Computed values

harmonic transition-state theory on rev-vdW-DF2 gives the reaction HfCp2Cl2* → Hf(cyclo[CCHCHCHCH])CpCl2* + H* on Si-terminated HfSi(210) (axes b < c < a) (remark: this method missed its lab check on barriers) a log10 of the rate constant of the forward reaction in s⁻¹ at 200 °C of 6.2, a log10 of the rate constant of the forward reaction in s⁻¹ at 300 °C of 7.3, a log10 of the rate constant of the forward reaction in s⁻¹ at 400 °C of 8.1 and a log10 of the reactive sticking coefficient at 300 °C of 0.0.
harmonic transition-state theory on RPBE//rev-vdW-DF2 predicts that the dissociation of adsorbed AlCl3 into adsorbed AlCl2 and Cl on CH2CHCH2-precovered Al/Ni-terminated NiAl(110) (3.2 CH2CHCH2/nm²) (lateral cell area: 0.94 nm²) (remark: the surface itself rearranges; may be too fast, as any rise to the separated fragments isn't counted) has a log10 of the rate constant of the forward reaction in s⁻¹ at 200 °C of 7.3, a log10 of the rate constant of the forward reaction in s⁻¹ at 300 °C of 8.2 and a log10 of the rate constant of the forward reaction in s⁻¹ at 400 °C of 8.9.
harmonic transition-state theory on r²SCAN+rVV10//rev-vdW-DF2 predicts that the reaction Ru(cymene)(tmm)* → Ru(CH2C(CH)CH2)(cymene)* + H* on Ru(0001) precovered with 10.1 H per nm² (1.59 nm² cell, cymene: p-cymene, tmm: trimethylenemethane) (remark: the same calculation in rev-vdW-DF2 missed its lab check on clean surfaces' barriers; the search may have missed a lower arrangement of the layer; may be too fast, as any rise to the separated fragments isn't counted) has a log10 of the rate constant of the forward reaction in s⁻¹ at 200 °C of 10.0, a log10 of the rate constant of the forward reaction in s⁻¹ at 300 °C of 10.5 and a log10 of the rate constant of the forward reaction in s⁻¹ at 400 °C of 10.9.
harmonic transition-state theory on rev-vdW-DF2 predicts that the Ni(PF3)2* → Ni(PF3)* + PF3* step on the Ni-terminated (100) facet of δ-Ni2Si, indexed with b < a < c (remark: this method missed its lab check on barriers; no saddle, as the path falls straight to the products) has a log10 of the rate constant of the forward reaction in s⁻¹ at 200 °C of 13.0, a log10 of the rate constant of the forward reaction in s⁻¹ at 300 °C of 12.8, a log10 of the rate constant of the forward reaction in s⁻¹ at 400 °C of 12.7 and a log10(k_rev/s⁻¹) at 300 °C, per site at unit coverages of 4.8.
harmonic transition-state theory on rev-vdW-DF2 predicts that the reaction SiH3Cl* → SiH3* + Cl* on Si-terminated CoSi2(111) precovered with 2.7 Me-amd per nm² (1.49 nm² cell, Me-amd: N,N'-dimethylacetamidinate) (remark: this method missed its lab check on clean surfaces' barriers; the layer has a lower arrangement that the search missed; the saddle is mainly another motion than the bond's breaking) has a log10 of the rate constant of the forward reaction in s⁻¹ at 200 °C of 3.3, a log10 of the rate constant of the forward reaction in s⁻¹ at 300 °C of 4.7 and a log10 of the rate constant of the forward reaction in s⁻¹ at 400 °C of 5.8.
harmonic transition-state theory on RPBE//rev-vdW-DF2 predicts that Ta(CH3OH)(CH3O)4(NH2)* → Ta(CH3O)4(NH2)* + CH3OH* on the N-terminated ε-TaN(10-11) surface has a log10 of the rate constant of the forward reaction in s⁻¹ at 200 °C of 8.6, a log10 of the rate constant of the forward reaction in s⁻¹ at 300 °C of 9.2 and a log10 of the rate constant of the forward reaction in s⁻¹ at 400 °C of 9.7.
harmonic transition-state theory on r²SCAN+rVV10//rev-vdW-DF2 predicts that the reaction Ti(CH3CH(CH3)O)* → Ti(CH3CH(CH2)O)* + H* on Si/Ti-terminated C54-TiSi2(131) (axes a < b < c) (remark: the same calculation in rev-vdW-DF2 missed its lab check on barriers; the barrier may be too low, as DFT didn't follow the whole path) has a log10 of the rate constant of the forward reaction in s⁻¹ at 200 °C of 7.3, a log10 of the rate constant of the forward reaction in s⁻¹ at 300 °C of 8.2, a log10 of the rate constant of the forward reaction in s⁻¹ at 400 °C of 8.8 and a log10(k_rev/s⁻¹) at 300 °C, per site at unit coverages of 9.8.
harmonic transition-state theory on optB88-vdW//rev-vdW-DF2 gives the Si-terminated Mo5Si3(110) surface reaction Cp → cyclo[CCHCHCHCH] + H (all species adsorbed) (remark: the same calculation in rev-vdW-DF2 missed its lab check on barriers) a log10 of the rate constant of the forward reaction in s⁻¹ at 200 °C of 6.2, a log10 of the rate constant of the forward reaction in s⁻¹ at 300 °C of 7.4, a log10 of the rate constant of the forward reaction in s⁻¹ at 400 °C of 8.3 and a log10(k_rev/s⁻¹) at 300 °C, per site at unit coverages of 3.7.
harmonic transition-state theory on rev-vdW-DF2 gives the elementary step H2O* → OH* + H* on the Si termination of tetragonal WSi2(112) at 14.5 nm⁻² O precoverage (lateral cell area: 1.24 nm²) (remark: this method missed its lab check on clean surfaces' barriers; the surface itself rearranges; the layer rearranges into a higher form than its reference, and a lower one may exist; the layer has a lower arrangement that the search missed; may include a further rebuilding of the surface; only an estimate, as no saddle converged) a log10 of the rate constant of the forward reaction in s⁻¹ at 200 °C of -0.3, a log10 of the rate constant of the forward reaction in s⁻¹ at 300 °C of 2.1 and a log10 of the rate constant of the forward reaction in s⁻¹ at 400 °C of 3.8.
harmonic transition-state theory on RPBE//rev-vdW-DF2 predicts that the reaction H2O* + O* → 2 OH* on Rh(211) precovered with 7.5 O per nm² (1.07 nm² cell) (remark: the layer rearranges into a higher form than its reference, and a lower one may exist) has a log₁₀(k1/s⁻¹), forward step, per site with θ = 1 for each adsorbed reactant, T = 200 °C of 9.9, a log₁₀(k1/s⁻¹), forward step, per site with θ = 1 for each adsorbed reactant, T = 300 °C of 10.2, a log₁₀(k1/s⁻¹), forward step, per site with θ = 1 for each adsorbed reactant, T = 400 °C of 10.5 and a log10(k_rev/s⁻¹) at 300 °C, per site at unit coverages of 5.6.
harmonic transition-state theory on rev-vdW-DF2 gives the reaction Mo(C6H6)2* + O* → Mo(cyclo[CCHCHCHCHCH])(C6H6)* + OH* on Mo(321) (remark: this method missed its lab check on barriers; an adsorbate's ring lies on the surface, and has nearly left its metal; the barrier may be far too high, as the path may not begin at the reactant's lowest pose) a log₁₀(k1/s⁻¹), forward step, per site with θ = 1 for each adsorbed reactant, T = 200 °C of -1.9, a log₁₀(k1/s⁻¹), forward step, per site with θ = 1 for each adsorbed reactant, T = 300 °C of 0.6, a log₁₀(k1/s⁻¹), forward step, per site with θ = 1 for each adsorbed reactant, T = 400 °C of 2.3 and a log10(k_rev/s⁻¹) at 300 °C, per site at unit coverages of 1.1.
harmonic transition-state theory on RPBE//rev-vdW-DF2 predicts that Zn(C2H5)2* → Zn(C2H5)* + C2H5* on W(110) (remark: it probably has a faster way to split) has a log10 of the rate constant of the forward reaction in s⁻¹ at 200 °C of 12.8, a log10 of the rate constant of the forward reaction in s⁻¹ at 300 °C of 12.7, a log10 of the rate constant of the forward reaction in s⁻¹ at 400 °C of 12.7, a log10(k_rev/s⁻¹) at 300 °C, per site at unit coverages of 4.9 and a log10 of the reactive sticking coefficient at 300 °C of -0.2.